Computed values

Q: What does PET-OMAD-S (machine-learned potential) give for an Al dopant on a Ta site in θ-TaN in P-6m2, hexagonal (1 in 18)?
A: The ΔE_sub is 1.66 eV.

Q: What does mBEEF give for a Cs dopant on a Ba site in tetragonal BaCrS2 in P4/nmm, tetragonal (1 in 8) (remark: doubtful: it includes the strain energy of another functional's geometry)?
A: The ΔE_sub is 2.38 eV.

Task: estimate the optB88-vdW result for a Mo dopant on a Cr site (3-fold site) in cubic Cr23C6 in Fm-3m, cubic (1 in 23) (remark: doubtful: it includes the strain energy of another functional's geometry).
Answer: ΔE_sub 0.75 eV

Q: What does r²SCAN+rVV10 give for Sc substituting for Pb in alpha-PbO2 in Pbcn (1 in 8)?
A: The ΔE_sub is -5.30 eV.